Simulation summary

According to PBEsol on HSE06 geometries, Nb on Zr's site next to Sr on Zr's site in monoclinic ZrO2 in P21/c (charge 0, spin 1/2, about C1 symmetry, nucleus: Zr with 7 O at 1.98 to 2.49 Å, 2.1 Å from the atom with the most spin) (remark: this charge is never the stable one; the isotropic part lacks core polarization) has an anisotropic component (A∥ − A_iso)/2 of the ⁹¹Zr hyperfine tensor of -1.21 MHz.